First-principles data

Formula & System & Functional & Bader charge of the reacting Ti atom at the transition state [e] & Bader charge of the reacting C atom at the transition state [e] & Bader charge of the reacting S atom at the transition state [e] \\
\hline
bare TiN(100) & reaction 2 CH3SO3* → C2H6SO3* + SO3* at a full inhibitor layer of methanesulfonic acid (bound by MeSO3H → CH3SO3* + ½ H2; 5.6 per nm²), 1.78 nm² cell & r²SCAN+rVV10 & 1.99 & 0.16 & 2.73 \\